Formula & Space group & Case & Theory & Remark & Surface energy [J m⁻²] \\
\hline
Ti3Cu2Ga & P4/mmm, #123 & (101) surface plane, d_slab = 10.8 Å & PET-MAD-S 1.6 (machine-learned potential) & - & 2.10 \\
ScPtPdZn & I-4m2, #119 & (100) surface plane, d_slab = 4.1 Å & r2SCAN & - & 1.48 \\
Au3In5Sn & Imm2, #44 & (010) surface plane, d_slab = 13.9 Å & vdW-DF3-opt1 & doubtful: it includes the strain energy of another functional's geometry & 0.74 \\
KMnO4 & Pnma & (001) surface, 11.1 Å film & HISS & doubtful: it includes the strain energy of another functional's geometry & 0.12 \\
HfZr2MoC4 & C2/m, #12 & (010) surface plane, d_slab = 4.8 Å & PET-OMat-S (machine-learned potential) & - & 2.94 \\
Hf3ZrCN2 & R3m & (11-20) surface, 8.0 Å film & LDA & doubtful: it includes the strain energy of another functional's geometry & 3.01 \\
ScCo4Sb2 & P42/mnm & (100) surface, 10.9 Å film & LDA & doubtful: it includes the strain energy of another functional's geometry & 1.76 \\
Ru2Co3Al5 & P4/mmm, #123 & (110) surface plane, d_slab = 8.2 Å & r2SCAN & - & 2.42 \\